self-trapped holes (a peroxide at charge +2) in amorphous Ga-Zn oxide (Ga:Zn = 1:2) was studied in HSE06 (relaxed in HSE06) (remark: a learned potential made the glass; not checked against measurements, and a related check on crystals missed), where its standard deviation over sites at the top of the valence band of the effective correlation energy U equals 0.55 eV.